Calculated properties

| Compound | Space group | Case | Theory | Remark | Electron band mass [m_e] |
|---|---|---|---|---|---|
| C4H16Cl6N2Pt | No. 71 | -2.4% uniaxial strain along [100], other dimensions held | r²SCAN+rVV10 | doubtful | 1.47 |